- bixbyite In2O3 [Ia-3, #206], Ti–vacancy defect pair (Ti_{In}–v_{In}), charge -1, spin 1/2, on the In site with 6 O at a mean 2.18 Å and the In site with 6 O at a mean 2.19 Å, about C1 symmetry, nucleus: In with 6 O at 2.16 to 2.20 Å, 2.2 Å from the atom with the most spin: DFT-HSE06 (remark: this charge is never the stable one; the isotropic part lacks core polarization) A_iso(¹¹⁵In) -160 MHz, b(¹¹⁵In) (A∥ = a + 2b) -0.72 MHz
- GaInO4Zn [P2/m, #10], missing Ga atom, Ga and Zn ordered in rows, charge -2, spin 1/2, about Cs symmetry, nucleus: In with 6 O at 2.10 to 2.25 Å, 3.49 Å from the atom with the most spin: r2SCAN on HSE06 geometries (remark: this charge is never the stable one; a lower, rearranged state exists; the state is in doubt; the isotropic part lacks core polarization) A_iso(¹¹⁵In) -11.2 MHz, b(¹¹⁵In) (A∥ = a + 2b) 0.25 MHz